Simulation summary

Calculations on an O atom (bonded to 4 In; 2.51 Å from the defect) at interstitial H (charge +1; as a hydroxyl; nearest metals In at 2.6 Å, In at 2.7 Å, In at 2.8 Å, In at 2.9 Å and In at 3.0 Å) in In-Ga-O in the amorphous phase (In:Ga at. ratio 3:1) with HSE06 on r2SCAN geometries (remark: such values missed their lab check; a learned potential made the glass; includes a lasting rearrangement of the glass) yield a ¹⁷O NMR quadrupolar coupling parameter C_Q of 2.52 MHz.
With LAK on r2SCAN geometries, we obtain for an O atom (bonded to 2 In and 1 Zn; 3.07 Å from the defect) at an O vacancy (charge +2; the missing O was bonded to 2 In and 1 Ga; nearest metals In at 2.2 Å, Ga at 2.7 Å, Zn at 2.7 Å, In at 2.7 Å and Zn at 3.0 Å) in amorphous In-Ga-Zn oxide (In:Ga:Zn = 2:1:1) (remark: such values missed their lab check; a learned potential made the glass; the sign means little, as η is near 1) a ¹⁷O NMR quadrupolar coupling parameter C_Q of -5.49 MHz.